First-principles data

[GGA-PBEsol] TaSbO5 (space group Cmcm): enthalpy of formation = -1.9 eV/atom
[r²SCAN] ZrTaSi2 (space group Pmmm) (remark: doubtful: it includes the strain energy of another functional's geometry): enthalpy of formation = -0.3 eV/atom
[r²SCAN] InGaPSb (space group Pmm2): enthalpy of formation = -0.3 eV/atom
[optB86b-vdW] WSiC2 (space group P3m1): enthalpy of formation = 0.2 eV/atom
[GGA-PBEsol] Fe5Co3Ni2 (space group Cmmm): enthalpy of formation = 0.0 eV/atom
[DFT-LDA] HgPbSTe (space group R3m): enthalpy of formation = -0.1 eV/atom
[GGA-PBE] Li3SbS4 (space group P-43m): enthalpy of formation = -0.8 eV/atom
[revTPSS] NaCl-type AlSb: enthalpy of formation = 0.0 eV/atom [measured: AlSb (sphalerite, F-43m): formation enthalpy = -12.44 kcal/mol (298 K, extrapolated from 800 K with constant ΔCp, solid-electrolyte emf)]